Calculated properties

- Sc2AlN3 in C2/m, neutral Al-on-Sc antisite (site 1 of 2), 24-atom cell: DFT (PBEsol) mean outward shift of the defect site's first shell of neighbours -0.064 Å, largest shift of a host atom 0.091 Å
- trigonal Ga1 In1 Li2 O4 in P-3m1, No. 164: r2SCAN meta-GGA mean electron effective mass 0.32 m_e
- monoclinic Pt1 Se8 Sn3 in C2/m, No. 12, 2D sheet, 1-layer: LAK (remark: doubtful: it includes the strain energy of another functional's geometry) formation energy -0.34 eV/atom
- monoclinic lanthanum orthotantalate (001), 3.8 Å thick film: DFT (PBEsol) mean distance to the nearest neighbour 1.960 Å, distance between the film's outermost nuclei 3.283 Å, shortest distance between two atoms 1.815 Å
- trigonal As2 Ga1 In2 Sb1 (11-20) in P3m1, No. 156, 6.6 Å thick film: HSEsol electron affinity 4.38 eV
- hexagonal K1 Nb1 S2 (11-20) in P63/mmc, No. 194, 8.5 Å thick film: DFT (PBE) (remark: doubtful: it includes the strain energy of another functional's geometry) surface energy 1.01 J/m2
- orthorhombic Mg1 O6 Sn5 in Pmm2, No. 25: MACE-MPA-0+D3(BJ) (machine-learned potential) formation energy -1.64 eV/atom
- Sb4SeTe5 in Cm, (010) surface, 4.2 Å film: r2SCAN meta-GGA theoretical smallest direct gap 1.524 eV
- A15 V3As in Pm-3n, No. 223: DFT (PBEsol) volume 12.7 Å³/atom
- orthorhombic In2 N5 Sc3 in Immm, No. 71: DFT (PBEsol) (remark: doubtful) static dielectric constant 45.3
- Bi2TeSe in R-3m, (11-20) surface, 4.7 Å film: DFT (PBEsol) mean distance to the nearest neighbour 2.744 Å, distance between the film's outermost nuclei 3.954 Å, shortest distance between two atoms 2.680 Å
- monoclinic Pt1 Se6 Sn1 Ti1 in Cm, No. 8, 2D sheet, 1-layer: PBE+D3(BJ) ionization energy 5.30 eV